Computed values

compound & symmetry & system & functional & remark & result \\
\hline
wolframite InTaO$_{4}$ & - & - & GGA-PBEsol & - & shear modulus (Hill average) 71.52 GPa; Young's modulus (Hill average) 189.6 GPa; Poisson's ratio (Hill average) 0.326; longitudinal speed of sound in a polycrystal 5.799 km/s; transverse speed of sound in a polycrystal 2.949 km/s \\
monoclinic Sr$_{2}$As$_{2}$O$_{2}$S$_{3}$ & C2/m & - & r2SCAN meta-GGA & doubtful & mean electron effective mass 0.40 m_e \\
rhombohedral K$_{4}$SSe & R$\bar{3}$m & - & GGA-PBEsol & - & mean electron effective mass 0.33 m_e \\
triclinic Nb$_{2}$TiSnS$_{8}$ & P$\bar{1}$ & +3% uniaxial strain along [001] & LDA (VWN) & - & density of states within about 0.4 eV of the Fermi level 0.422 states/eV per atom \\
tetragonal Sc$_{2}$PdCu & P4/mmm & - & PET-OMAD-S (machine-learned potential) & - & bulk modulus 101 GPa \\
CaVZnF6 & P312 & +1.2% biaxial strain in the (0001) plane & HSE06 hybrid DFT & - & volume 13.5 Å³/atom \\
orthorhombic Fe$_{6}$Ni$_{3}$SiGe$_{2}$ & Imm2 & - & HSE06 hybrid DFT & - & computed band gap 0.00 eV \\
monoclinic InGa$_{2}$BSb$_{3}$P & Cm & - & GGA-PBEsol & - & volume 24.9 Å³/atom \\
monoclinic CoPtSe$_{4}$ & P2/m & -1.5% uniaxial strain along [010] & PBEsol+DMFT & - & largest lasting moment of a d shell in the paramagnet 0.057 μB; largest instantaneous moment of a d shell 1.338 μB; mass enhancement of the quasiparticles 1.113 \\
tetragonal LaMo$_{2}$Ga$_{2}$C & P4/mmm & on the lattice of LaMo2Si2C & HSE12s & - & density of states within about 0.2 eV of the Fermi level 0.358 states/eV per atom \\
orthorhombic InGa$_{3}$Al$_{2}$P$_{6}$ & C222 & - & PET-OMAD-S+D3(BJ) (machine-learned potential) & - & shear modulus (Hill average) 40.07 GPa; Young's modulus (Hill average) 103.5 GPa; Poisson's ratio (Hill average) 0.291; Vickers hardness (empirical estimate) 6.050 GPa; longitudinal speed of sound in a polycrystal 5.973 km/s; transverse speed of sound in a polycrystal 3.243 km/s \\
monoclinic MoAl$_{2}$ & P2/m & - & PET-MAD-S 1.6 (machine-learned potential) & - & lowest optical phonon at the zone centre (negative if imaginary) 50.08 cm⁻¹ \\